formula; symmetry; case; functional; remark; highest zone-center phonon [cm⁻¹]
trigonal Pd2Ga3; #164; -; r²SCAN; without LO-TO splitting; 218
orthorhombic YNi4Ga; #65; using the YNi4Si cell parameters; PBEsol; without LO-TO splitting; 348
orthorhombic V4WRu; #65; -3% isotropic strain within the (001) plane; PBEsol; without LO-TO splitting; 360
tetragonal Pt2Si; #139; +2% uniaxial deformation along [001], cell otherwise fixed; HSE06; without LO-TO splitting; 317
trigonal Li2TiN2; #164; -1.2% [1-100] uniaxial strain; r²SCAN; without LO-TO splitting; 705
trigonal Pb4Cd2Se5Te; #164; -; PBEsol; without LO-TO splitting; 152
L12-ordered Ni3Co; -; -; PBEsol; without LO-TO splitting; 290
tetragonal SiGe7; #115; -3% uniaxial deformation along [110], cell otherwise fixed; HSE06; without LO-TO splitting; 417